formula	symmetry	theory	result
PtSi2	Pa-3, no. 205	r2SCAN meta-GGA	formation enthalpy -0.26 eV per atom
Cs3LiSi4	P63mc	r2SCAN meta-GGA	theoretical band gap E_g 0.26 eV
CsZr27Bi18N18	P3m1, no. 156	r2SCAN meta-GGA	ρ_calc 7.44 g/cc; E_compound − E_competing phases 78 meV/atom; cohesive energy E_c 5.58 eV per atom; D(E_F) 0.35 per eV per atom
Ni9Zn11	P4/m, no. 83	r2SCAN meta-GGA	net spin moment 0.00 μB/atom